DFT results

compound  case  theory  remark  result
self-supporting (110)-cut sheet of orthorhombic HfO₂ (polar space group Pmn2_1, No. 31) made up of 5 layers of cations  indices based on a 3.4 × 5.1 × 3.8 Å unit cell, +1.5% in-plane biaxial strain, no adsorbates  r²SCAN+rVV10  the same calculation in HSE06 missed its lab check; the k-mesh can miss a band edge  depth of the bulk valence band maximum below the average of the two surface vacuum levels 7.37 eV
unsupported 6-cation-layer Hf₀.₅Zr₀.₅O₂ (100) slab cleaved from the monoclinic P21/c phase  hafnium and zirconium occupying alternate planes, 2 HF added to each face of the 27 Å² cell  one-shot HSE06 on r²SCAN+rVV10 orbitals and geometries  not checked against measurements; sensitive to the arrangement of H; the k-mesh can miss a band edge  ionization energy averaged over both surfaces 8.69 eV; χ (mean of both faces) 3.06 eV; calculated energy gap (counting any surface states) 5.63 eV
a free-standing (001) film of 6 cation layers cut from polar orthorhombic (Pca21) ZrO2  polar axis c, 1×2 cell, with 1 × (O²⁻ added on the positive face and O²⁻ taken off on the negative face) per 53 Å² cell  HSE06 on r²SCAN+rVV10 geometries  not checked against measurements; the k-mesh can miss a band edge  IP of the P+ surface 7.67 eV; ionization energy of the negative polar surface 8.24 eV; electron affinity (positive polarization face) 3.20 eV; P− surface electron affinity 3.78 eV; calculated energy gap (counting any surface states) 4.47 eV
free-standing (100) film of 2 cation layers cut from body-centred tetragonal (P42/mnm) AlN  Miller indices referred to a 5.3 × 5.3 × 3.1 Å cell, clean surface  HSE06 on r²SCAN+rVV10 geometries  not checked against measurements; the film left that phase as it relaxed, and what it became depends on the search; the k-mesh can miss a band edge  ionization energy averaged over both surfaces 6.44 eV; χ (mean of both faces) 1.34 eV; calculated energy gap (counting any surface states) 5.10 eV
a free-standing (001) film of 3 cation layers cut from β (C2/m) Ga2O3  indexed on a 12.2 × 3.0 × 5.8 Å cell, bare  HSE06 on r²SCAN+rVV10 geometries  this method missed its lab check; it may have no barrier to the lower form; only metastable; the k-mesh can miss a band edge  E_vac − E_VBM(bulk) on the side with the higher vacuum level 9.14 eV; IP (bulk VBM, lower-vacuum-level side) 9.01 eV
a free-standing (11-20) film of 10 cation layers cut from wurtzite (P63mc) GaN  with 4 H2O taken up on each face per 29 Å² cell  one-shot HSE06 on r²SCAN+rVV10 orbitals and geometries  this method missed its lab check; some molecules are loosely bound and turn easily; sensitive to the arrangement of H; the k-mesh can miss a band edge  depth of the bulk valence band maximum below the average of the two surface vacuum levels 6.00 eV
vacuum-separated HfO₂ (101) slab containing 6 cation planes and constructed from the tetragonal structure (space group P42/nmc)  indexed on a 3.6 × 3.6 × 5.2 Å cell, bare, doped with 1 Ti for Hf per 45 Å² cell, dopants in the second cation layer  one-shot HSE06 on r²SCAN+rVV10 orbitals and geometries  not checked against measurements; the doped film is only metastable; the k-mesh can miss a band edge  ionisation energy I for the face near the dopant sites 7.89 eV; VBM depth below the far-side vacuum level 7.88 eV; χ (dopant-side surface) 2.82 eV; χ (surface far from the dopants) 2.81 eV; calculated energy gap (counting any surface states) 5.07 eV
(100) slab in vacuum with 6 cation layers cleaved from bulk α-PbO₂-type GeO₂ (space group Pbcn)  Miller indices referred to a 4.3 × 5.3 × 4.8 Å cell, clean surface  one-shot HSE06 on r²SCAN+rVV10 orbitals and geometries  not checked against measurements; the k-mesh can miss a band edge  ionization energy averaged over both surfaces 9.64 eV; χ (mean of both faces) 6.05 eV; calculated energy gap (counting any surface states) 3.59 eV
a free-standing (101) film of 6 cation layers cut from tetragonal (P42/nmc) ZrO2  indexed on a 3.6 × 3.6 × 5.2 Å cell, bare, doped with 1 Ge for Zr per 45 Å² cell, dopants in the outermost cation layer  r²SCAN+rVV10  not checked against measurements; the k-mesh can miss a band edge  ionisation energy I for the face near the dopant sites 7.03 eV; VBM depth below the far-side vacuum level 7.02 eV; χ (dopant-side surface) 2.90 eV; χ (surface far from the dopants) 2.90 eV; calculated energy gap (counting any surface states) 4.12 eV
a free-standing (0001) film of 6 cation layers cut from wurtzite (P63mc) ZnO  bare, faces named by its polarization as cut  HSE06 on r²SCAN+rVV10 geometries  not checked against measurements; the film left that phase as it relaxed, and what it became depends on the search; the k-mesh can miss a band edge  IP of the P+ surface 6.11 eV; ionization energy of the negative polar surface 6.11 eV; electron affinity (positive polarization face) 3.18 eV; P− surface electron affinity 3.17 eV; calculated energy gap (counting any surface states) 2.94 eV
freestanding (100)-oriented cubic fluorite CeO₂ (Fm-3m) film 6 cation layers thick  no adsorbates  r²SCAN+rVV10  the same calculation in HSE06 missed its lab check; the k-mesh can miss a band edge  depth of the bulk valence band maximum below the average of the two surface vacuum levels 7.57 eV
unsupported 6-cation-layer slab model of the rutile (P42/mnm) SnO₂ (100) surface  under -2% biaxial strain, clean surfaces  r²SCAN+rVV10  the same calculation in HSE06 missed its lab check; the k-mesh can miss a band edge  depth of the bulk valence band maximum below the average of the two surface vacuum levels 8.51 eV
unsupported 6-cation-layer slab model of the rutile (P42/mnm) TiO₂ (101) surface  2 by 1 cell, each surface having taken up 2 HF for every 50 Å²  one-shot HSE06 on r²SCAN+rVV10 orbitals and geometries  this method missed its lab check; sensitive to the arrangement of H; the k-mesh can miss a band edge  depth of the bulk valence band maximum below the average of the two surface vacuum levels 8.39 eV
free-standing rock-salt (Fm-3m) MgO(110) slab with 7 cation layers  no adsorbates  one-shot HSE06 on r²SCAN+rVV10 orbitals and geometries  not checked against measurements; the k-mesh can miss a band edge  ionization energy averaged over both surfaces 5.69 eV; χ (mean of both faces) 2.15 eV; calculated energy gap (counting any surface states) 3.54 eV